Calculated properties

| compound | symmetry | system | theory | remark | cell spin magnetic moment [μB] | maximum local spin moment [μB] |
|---|---|---|---|---|---|---|
| Ga8Se7S | P3m1 | neutral H interstitial, 48-atom cell | PBE+D3(BJ) | doubtful | 0.250 | 0.036 |